Simulation summary

Pb2ZnSnS4 (Pmm2) by r2SCAN → ΔH_f -0.55 eV atom⁻¹
In3BN2P2 (P-4m2) by RPA@r²SCAN → ΔH_f 0.00 eV atom⁻¹